Li2TiF6 (P-31m): calculated and measured properties

### Lattice constant c
| source | value | notes |
|---|---|---|
| r2SCAN | 4.429 Å | calculated |
| PBEsol | 4.429 Å | calculated |
| experiment | 4.55 Å | Li2ZrF6 type, high-pressure phase |

### Lattice constant a
| source | value | notes |
|---|---|---|
| PBEsol | 4.876 Å | calculated |
| r2SCAN | 4.856 Å | calculated |
| experiment | 4.88 Å | Li2ZrF6 type, high-pressure phase |